DFT results

PBEsol run on Bi₄SeS₅ (P2₁/m) finished: volume = 24.8 Å³/atom
PET-OMat-S (machine-learned potential) run on In₃P₂As (I4̄m2) finished: energy of formation = -0.23 eV/atom
optB88-vdW run on GeSiCSn (P3m1) finished: volume = 19.3 Å³/atom
PBE run on PbCsBr₂I (Amm2) finished: mean electron mass = 0.31 m_e